{"compound": "Pca2₁ HfO2 with 3.12% Ca on cation sites, compensated by vacancies on 1.56% of O sites", "system": "(001) film at -1% biaxial strain, one quasi-random Hf31CaO63 cell, single domain, axis 1 the long one and 3 along the polarization as counted from fluorite", "method": "PBEsol", "remark": "not checked against measurements", "effective thin-film piezoelectric coefficient d33,f (substrate-clamped, along the surface normal) [pm/V]": -2.39}
{"compound": "wurtzite Al0.67Sc0.33N with B on 8.33% of the cation sites", "system": "(0001) film at +2% biaxial strain, one quasi-random Al28Sc16B4N48 cell, single domain", "method": "LDA", "remark": "the same calculation in r2SCAN+rVV10 missed its lab check", "effective thin-film piezoelectric coefficient d33,f (substrate-clamped, along the surface normal) [pm/V]": 25.55}
{"compound": "polar orthorhombic (Pca21) ZrO2 with Ba on 6.25% of the cation sites and compensating vacancies on 3.12% of the O sites", "system": "(111) film at 0% biaxial strain, one quasi-random Zr30Ba2O62 cell, single domain, axis 1 the long one and 3 along the polarization as counted from fluorite", "method": "PBEsol", "remark": "not checked against measurements", "effective thin-film piezoelectric coefficient d33,f (substrate-clamped, along the surface normal) [pm/V]": -5.37}
{"compound": "w-GaN:La with La at 8.33% of cation sites", "system": "(0001) film at -2% biaxial strain, one quasi-random Ga44La4N48 cell, single domain", "method": "r2SCAN+rVV10", "remark": "this method missed its lab check", "effective thin-film piezoelectric coefficient d33,f (substrate-clamped, along the surface normal) [pm/V]": 1.81}
{"compound": "Al/Nb co-substituted Pca2₁ ZrO2 (Al on 12.5% of cation sites, Nb on 12.5% of cation sites)", "system": "stress-free, one quasi-random Zr24Al4Nb4O64 cell, single domain, axis 1 the long one and 3 along the polarization as counted from fluorite", "method": "LDA", "remark": "not checked against measurements", "d33,f (clamped film, along c) [pm/V]": -4.76}
{"compound": "cation-deficient wurtzite Al0.75Sc0.25N with 2.08% of cation sites vacant to compensate O on 6.25% of anion sites", "system": "(0001) film at +3% biaxial strain, one quasi-random Al35Sc12N45O3 cell, single domain", "method": "LDA", "remark": "the same calculation in r2SCAN+rVV10 missed its lab check", "effective thin-film piezoelectric coefficient d33,f (substrate-clamped, along the surface normal) [pm/V]": 22.32}
{"compound": "w-AlN:Y with Y at 16.7% of cation sites", "system": "(0001) film at -2% biaxial strain, one quasi-random Al40Y8N48 cell, single domain", "method": "r2SCAN", "remark": "the same calculation in r2SCAN+rVV10 missed its lab check", "effective thin-film piezoelectric coefficient d33,f (substrate-clamped, along the surface normal) [pm/V]": 4.03}
{"compound": "Ge/Ti co-substituted Pca2₁ Hf0.5Zr0.5O2 (Ge on 6.25% of cation sites, Ti on 6.25% of cation sites)", "system": "stress-free, one quasi-random Hf14Zr14Ge2Ti2O64 cell, single domain, axis 1 the long one and 3 along the polarization as counted from fluorite", "method": "r2SCAN", "remark": "not checked against measurements; functionals disagree widely", "d33,f (clamped film, along c) [pm/V]": -13.25}
{"compound": "ferroelectric Pca21-phase ZrO2 with uncompensated V_O (3.12% of O sites)", "system": "(111) film at 0% biaxial strain, Zr32O62 cell, single domain, axis 1 the long one and 3 along the polarization as counted from fluorite", "method": "r2SCAN+rVV10", "remark": "not checked against measurements", "effective thin-film piezoelectric coefficient d33,f (substrate-clamped, along the surface normal) [pm/V]": -2.19}
{"compound": "w-AlN:Gd with Gd at 8.33% of cation sites", "system": "(0001) film at 0% biaxial strain, one quasi-random Al44Gd4N48 cell, single domain", "method": "r2SCAN", "remark": "the same calculation in r2SCAN+rVV10 missed its lab check", "effective thin-film piezoelectric coefficient d33,f (substrate-clamped, along the surface normal) [pm/V]": 4.69}
{"compound": "Ge-alloyed polar Pca2₁ Hf0.5Zr0.5O2 with Ge on 6.25% of cation sites", "system": "(001) film at -2% biaxial strain, one quasi-random Hf15Zr15Ge2O64 cell, single domain, axis 1 the long one and 3 along the polarization as counted from fluorite", "method": "r2SCAN+rVV10", "remark": "not checked against measurements", "effective thin-film piezoelectric coefficient d33,f (substrate-clamped, along the surface normal) [pm/V]": -2.75}
{"compound": "Pca2₁ Hf0.5Zr0.5O2 with 12.5% Ga on cation sites, compensated by vacancies on 3.12% of O sites", "system": "(111) film at +2% biaxial strain, one quasi-random Hf14Zr14Ga4O62 cell, single domain, axis 1 the long one and 3 along the polarization as counted from fluorite", "method": "PBEsol", "remark": "not checked against measurements; the polar phase is strongly distorted", "effective thin-film piezoelectric coefficient d33,f (substrate-clamped, along the surface normal) [pm/V]": 1.75}
{"compound": "w-AlN:Sc with Sc at 8.33% of cation sites", "system": "(0001) film at +1% biaxial strain, one quasi-random Al44Sc4N48 cell, single domain", "method": "r2SCAN", "remark": "not checked against measurements", "effective thin-film piezoelectric coefficient d33,f (substrate-clamped, along the surface normal) [pm/V]": 6.34}
{"compound": "polar orthorhombic (Pca21) HfO2 with La on 6.25% of the cation sites and compensating vacancies on 1.56% of the O sites", "system": "(001) film at -3% biaxial strain, one quasi-random Hf30La2O63 cell, single domain, axis 1 the long one and 3 along the polarization as counted from fluorite", "method": "r2SCAN+rVV10", "remark": "not checked against measurements; functionals disagree widely", "effective thin-film piezoelectric coefficient d33,f (substrate-clamped, along the surface normal) [pm/V]": -0.72}
{"compound": "polar orthorhombic (Pca21) ZrO2 with Gd on 6.25% of the cation sites and compensating vacancies on 1.56% of the O sites", "system": "(111) film at -1% biaxial strain, one quasi-random Zr30Gd2O63 cell, single domain, axis 1 the long one and 3 along the polarization as counted from fluorite", "method": "LDA", "remark": "not checked against measurements; the polar phase is strongly distorted; functionals disagree widely", "effective thin-film piezoelectric coefficient d33,f (substrate-clamped, along the surface normal) [pm/V]": 1.01}
{"compound": "Pca2₁ ZrO2 with 3.12% Zn on cation sites, compensated by vacancies on 1.56% of O sites", "system": "(111) film at +2% biaxial strain, one quasi-random Zr31ZnO63 cell, single domain, axis 1 the long one and 3 along the polarization as counted from fluorite", "method": "r2SCAN", "remark": "not checked against measurements", "effective thin-film piezoelectric coefficient d33,f (substrate-clamped, along the surface normal) [pm/V]": 0.41}
{"compound": "wurtzite AlN with Zn on 8.33% of the cation sites and Si on 8.33% of the cation sites", "system": "(0001) film at -1% biaxial strain, one quasi-random Al40Zn4Si4N48 cell, single domain", "method": "PBEsol", "remark": "the same calculation in r2SCAN+rVV10 missed its lab check", "effective thin-film piezoelectric coefficient d33,f (substrate-clamped, along the surface normal) [pm/V]": 3.41}
{"compound": "Pca2₁ ZrO2 with 12.5% Ga on cation sites, compensated by vacancies on 3.12% of O sites", "system": "(111) film at +2% biaxial strain, one quasi-random Zr28Ga4O62 cell, single domain, axis 1 the long one and 3 along the polarization as counted from fluorite", "method": "PBEsol", "remark": "not checked against measurements; the polar phase is strongly distorted", "effective thin-film piezoelectric coefficient d33,f (substrate-clamped, along the surface normal) [pm/V]": 1.93}
{"compound": "Pca2₁ Hf0.5Zr0.5O2 with 3.12% Ca on cation sites, compensated by vacancies on 1.56% of O sites", "system": "(111) film at +3% biaxial strain, one quasi-random Zr16Hf15CaO63 cell, single domain, axis 1 the long one and 3 along the polarization as counted from fluorite", "method": "PBEsol", "remark": "not checked against measurements", "effective thin-film piezoelectric coefficient d33,f (substrate-clamped, along the surface normal) [pm/V]": 3.66}
{"compound": "Ge-alloyed polar Pca2₁ Hf0.5Zr0.5O2 with Ge on 9.38% of cation sites", "system": "stress-free, one quasi-random Zr15Hf14Ge3O64 cell, single domain, axis 1 the long one and 3 along the polarization as counted from fluorite", "method": "r2SCAN", "remark": "not checked against measurements", "d33,f (clamped film, along c) [pm/V]": -6.20}
{"compound": "wurtzite-structure AlN containing 16.7 at.% magnesium and 8.33 at.% tantalum relative to total cations", "system": "(0001) film at -1% biaxial strain, one quasi-random Al36Mg8Ta4N48 cell, single domain", "method": "PBEsol", "remark": "the same calculation in r2SCAN+rVV10 missed its lab check", "effective thin-film piezoelectric coefficient d33,f (substrate-clamped, along the surface normal) [pm/V]": 5.71}
{"compound": "Pca2₁ Hf0.5Zr0.5O2 with 6.25% La on cation sites, compensated by vacancies on 1.56% of O sites", "system": "(001) film at -1% biaxial strain, one quasi-random Hf15Zr15La2O63 cell, single domain, axis 1 the long one and 3 along the polarization as counted from fluorite", "method": "r2SCAN", "remark": "not checked against measurements", "effective thin-film piezoelectric coefficient d33,f (substrate-clamped, along the surface normal) [pm/V]": -2.96}
{"compound": "w-Al0.75Sc0.25N:La with La at 8.33% of cation sites", "system": "(0001) film at +3% biaxial strain, one quasi-random Al32Sc12La4N48 cell, single domain", "method": "r2SCAN+rVV10", "remark": "this method missed its lab check", "effective thin-film piezoelectric coefficient d33,f (substrate-clamped, along the surface normal) [pm/V]": 17.59}
{"compound": "polar orthorhombic (Pca21) Hf0.5Zr0.5O2 with Sc on 6.25% of the cation sites and compensating vacancies on 1.56% of the O sites", "system": "(001) film at +1% biaxial strain, one quasi-random Hf15Zr15Sc2O63 cell, single domain, axis 1 the long one and 3 along the polarization as counted from fluorite", "method": "PBEsol", "remark": "not checked against measurements", "effective thin-film piezoelectric coefficient d33,f (substrate-clamped, along the surface normal) [pm/V]": -4.34}